Simulation summary

We ran GGA-PBEsol on Mn2Fe3Co6Ge [No. 71] and found that its atomic volume is 11.2 Å³ per atom.
We ran r²SCAN on the (100) facet of CaNi2SiAs [No. 107] (4.0 Å slab) and found that its specific surface energy is 1.21 J m⁻².
When the (010) facet of PtAu4Ag [No. 36] (14.8 Å slab) is calculated with rMS-RPBEl (remark: doubtful: it includes the strain energy of another functional's geometry), the specific surface energy is 0.91 J m⁻².
When the (10-10) surface of MgLaCu2Ga2 [P-3m1] (11.0 Å film) is calculated with r²SCAN, the vacuum work function is 4.27 eV.